| Crystal | Symmetry | Case | Method | Remark | Principal component of A(⁶⁷Zn) with the smallest absolute value [MHz] | Principal component of A(⁶⁷Zn) with the second-largest absolute value [MHz] | ⁶⁷Zn HFC tensor eigenvalue of greatest magnitude [MHz] |
|---|---|---|---|---|---|---|---|
| wurtzite zinc oxide | P6_3mc | substitutional Rh on the Zn site, charge +2, spin 1/2, about Cs symmetry, nucleus: Zn with 4 O at 1.94 to 2.00 Å, 3.4 Å from the atom with the most spin, mean of 2 alike | HSE06 hybrid DFT | the isotropic part lacks core polarization | 1.04 | 2.31 | 5.74 |